| formula | symmetry | system | theory | remark | formation energy [eV] |
|---|---|---|---|---|---|
| Cu2MoCl6 | - | neutral Cu vacancy in a sheet, 36-atom cell, from the pure elements | DFT-HSE06 | doubtful: it includes the strain energy of another functional's geometry | 1.09 |
| Ag1 Ga2 Li1 Se4 | I-4 | Se_Ag (q = 0), 32-atom host supercell, chemical potentials taken from the elemental phases | DFT-HSE06 | doubtful: it includes the strain energy of another functional's geometry | 2.29 |
| Bi1 O4 Ta1 | Pnc2 | v_Ta (q = 0), 24-atom host supercell, chemical potentials taken from the elemental phases | DFT-HSE06 | doubtful: it includes the strain energy of another functional's geometry | 15.46 |
| N5 Ti6 | C2/m | v_N (q = 0) (site 1 of 3), N-rich case, periodic cell with 33 atoms | DFT-PBEsol | - | 3.68 |
| IrPt2Al3 | I4/mmm | neutral Al vacancy (next to 4 Al, 4 Ir and 4 Pt), 24-atom cell, from the pure elements | OFR2 | doubtful: it includes the strain energy of another functional's geometry | 1.89 |
| Co1 In1 Ni2 Sb1 | P-6m2 | Ni_Sb (q = 0), 30-atom host supercell, chemical potentials taken from the elemental phases | AM05 | doubtful: it includes the strain energy of another functional's geometry | 2.12 |
| Cs5Nb2S4Br9 | Immm | neutral Nb-on-Br antisite (site 1 of 3), 40-atom cell, from the pure elements | vdW-DF2 | doubtful: it includes the strain energy of another functional's geometry | 9.01 |
| Au1 Ir1 V6 | Pm-3 | Va_Au (q = 0), 32-atom host supercell, chemical potentials taken from the elemental phases | DFT-HSE06 | doubtful: it includes the strain energy of another functional's geometry | 4.02 |
| Ge4 La2 Rh3 Zn1 | P-4m2 | v_Ge (q = 0) (site 3 of 3), 30-atom host supercell, chemical potentials taken from the elemental phases | r²SCAN+D3(BJ)-ATM | doubtful: it includes the strain energy of another functional's geometry | 1.90 |
| W2S3Se | Imm2 | neutral H interstitial, 24-atom cell, from the pure elements | r²SCAN+rVV10+SOC | doubtful: it includes the strain energy of another functional's geometry | 1.43 |
| Ag3 In5 Sn1 | Cm | v_In (q = 0) (site 2 of 5), 27-atom host supercell, chemical potentials taken from the elemental phases | MACE-MPA-0 (machine-learned potential) | - | 0.47 |
| SrBi2O6 | P-31m | neutral H interstitial, 27-atom cell, from the pure elements | rSCAN | doubtful: it includes the strain energy of another functional's geometry | -0.81 |